Calculated properties

- bare, unpassivated (110) RuAl, surface Ru atom (bonded to 6 Al and 4 Ru, and to Br of the adsorbate; 0.1 Å above the adsorbate-free surface's top heavy atom; one of 2 alike) beside reacted HBr (split into Br (on Al and Ru) and H (on Ru)), surface coverage 1.00 nm⁻²: RPBE ΔSCF on r2SCAN+rVV10 geometries (remark: its lab check passed, but had no case like this; other products may be lower) E_B(Ru 3d5/2) − E_B(substrate Ru 3d5/2) 0.01 eV